DFT results

| crystal | symmetry | system | method | defect formation enthalpy ΔH<sub>f</sub> [eV] |
|---|---|---|---|---|
| MoVS3Se | P3m1 | neutral S vacancy (site 3 of 3), 24-atom cell, from the pure elements | PBE+D3(BJ) | 3.35 |